Computed values

wurtzite SiGe (P63mc), (11-20) surface, 7.8 Å film, hydrogen-capped; DFT (r2SCAN); slab thickness between the outermost non-H nuclei 5.804 Å; d_min (non-H atoms only) 2.382 Å
C (R-3), (10-11) surface, 4.0 Å film, hydrogen-capped; DFT-PBEsol; slab thickness between the outermost non-H nuclei 3.076 Å; d_min (non-H atoms only) 1.454 Å
4H-Ge (P63/mmc), (0001) surface, 6.7 Å film, hydrogen-capped; DFT-PBE; slab thickness between the outermost non-H nuclei 4.042 Å; d_min (non-H atoms only) 2.470 Å
diamond cubic silicon (001) surface, 8.2 Å film, hydrogen-capped; DFT-PBE; slab thickness between the outermost non-H nuclei 6.776 Å; d_min (non-H atoms only) 2.353 Å